DFT results

Calculations on the cubic zirconium(IV) sulfide (001) surface (Fd-3m, No. 227) (d_slab = 10.3 Å) with DFT-PBEsol yield a γ_surf of 0.57 J m⁻².
With MACE-MPA-0 (machine-learned potential), we obtain for the (110) surface of InGeI3 (Cmcm) (4.1 Å film) (remark: doubtful: the cell's symmetry or starting geometry may have kept it from a lower structure) a γ_surf of 0.17 J m⁻².